Computed values

| Crystal | Space group | System | Functional | Remark | E_f [eV atom⁻¹] | measured |
|---|---|---|---|---|---|---|
| BaCaCuZn4Ge3 | #25 | (1+1) SL | HSE06 hybrid DFT | - | -0.3 | - |
| ZrTiIr4Cu2 | P4/mmm | 2 + 2 superlattice | DFT (PBEsol) | - | -0.5 | - |
| Sc2AsBi | #166 | - | r2SCAN+rVV10 | doubtful: it includes the strain energy of another functional's geometry | -1.2 | - |
| tetragonal LaC2 | #139 | - | PET-OMat-S (machine-learned potential) | - | -0.2 | formation enthalpy = -17 kcal/mol (298 K) |